Simulation summary

Calculations on a (112̄0) slab of Al₅Co₂NiRu₂ (thickness t ≈ 8 Å (ordered-cell indices), Si substitution at the outermost Al sites) with HSE06 yield an electronic DOS in a window of about ±0.2 eV centered on the Fermi energy of 0.237 states/eV per atom and a spin polarization around the Fermi energy of 18.57 %. Calculations on a (101̄0) slab of CoGeTi (thickness t ≈ 10 Å (ordered-cell indices), Mo substitution at the outermost Co sites) with vdW-DF-C09 yield an electronic DOS in a window of about ±0.2 eV centered on the Fermi energy of 0.759 states/eV per atom. With LDA, we obtain for the Au₆In₃Sb₂ (010) surface (space group No. 14) (11.3-Å-thick slab) (remark: doubtful) an electronic DOS in a window of about ±0.2 eV centered on the Fermi energy of 0.312 states/eV per atom. With HSE06, we obtain for the CMn₆N₂ (112̄0) surface (space group No. 162) (4.7-Å-thick slab) an electronic DOS in a window of about ±0.2 eV centered on the Fermi energy of 0.244 states/eV per atom, a spin polarization around the Fermi energy of -8.08 % and a highest spin magnetic moment among all atomic sites of 3.579 μB.